| crystal | case | functional | remark | ruthenium 3d5/2 electron binding energy below the Fermi level after calibration against a single experimental peak [eV] | binding energy offset of the ruthenium 3d5/2 photoemission peak from the substrate's own peak [eV] |
|---|---|---|---|---|---|
| bare Ru(0001) | surface Ru atom (bonded to H and 9 Ru; level with the adsorbate-free surface's top heavy atom; one of 4 alike) beside reacted Si2H6 (split into H2Si2 (on Ru) and 4 × H (on Ru)), coverage 0.99 per nm² | PBEsol ΔSCF on r2SCAN+rVV10 geometries | its lab check passed, but had no case like this; other products may be lower | 279.70 | -0.29 |